Li2ZnSiS4 [Pmn2_1, #31] by r²SCAN+U, scaled to measurement → photoluminescence (PL) emission energy of divalent manganese from r2SCAN with a Hubbard U correction 2.51 eV
Sr2NdRuO6(11-1) surface [C2/m, #12] by band alignment (HSE06, as a correction to r²SCAN+rVV10) (remark: from the mean of two faces 0.7 eV apart; about 1.4 eV more on a face of like energy; 4f levels left out) → hole barrier height Φ_h from InP (HSE06, most stable facet) -0.59 eV
MgSnSb2 [I-42d], no spin by r²SCAN+rVV10 → formation energy -0.19 eV/atom
Co2AlSn2 [P-3m1, #164] by r2SCAN → density 8.04 g/cc, signed distance to the hull of all other phases (positive above) 161 meV per atom, cohesive energy per atom 3.94 eV/atom, density of states at the Fermi energy 0.32 per eV per atom
TaNb2Mo2(131) surface [Cmcm, #63] by r2SCAN → E_surf 2.85 J/m²
half-Heusler YbNiSb(110) surface by r²SCAN+rVV10 → E_surf 1.32 J/m²
PaFeAl(100) surface [C2/m, #12], non-spin-polarized by r2SCAN → E_surf 1.45 J/m²
kotulskite (PdTe) [P63/mmc], (10-11) surface by LDA → E_surf 0.63 J/m²
Nb3Si2 [P4/mbm, #127] by r²SCAN+rVV10 → bulk elastic modulus 206 GPa
V4Pd5 [I4/mmm, #139] by r2SCAN → maximum local magnetic moment 1.54 Bohr magnetons, magnetic polarization J 0.00 T, unsigned degree of spin polarisation at E_F 0.00 %, lowest energy among non-FM spin configurations, referenced to FM -47 meV per magnetic atom
brannerite-type zinc metavanadate by r2SCAN → shear modulus of elasticity 37 GPa, Young's modulus E 93 GPa
BaMg5Sb4 [P-3m1] by r²SCAN+rVV10 → net magnetic moment μ 0.00 μ_B/atom